First-principles data

Crystal; Symmetry; System; Method; Computed bandgap [eV]
cubic Ag3VTe4; P-43m; (110) in-plane biaxial strain of -1%; r2SCAN meta-GGA; 0.61